First-principles data

compound & symmetry & expt. & functional & ΔH$_f$ [eV atom⁻¹] \\
\hline
HgSe (mercury(II) selenide) & #63 & HgSe (cubic, F-43m): formation enthalpy = -59 kJ/mol & r2SCAN+D4 & -0.21 \\